HgZn$_4$SSe$_4$ (space group R3m), (10$\bar{1}$0)-plane biaxial strain: -1% | MACE-MPA-0 (machine-learned potential) | V/N 24.0 Å^3/atom
AgBTe$_2$ (space group I$\bar{4}$2d) | r2SCAN+rVV10 | V/N 23.9 Å^3/atom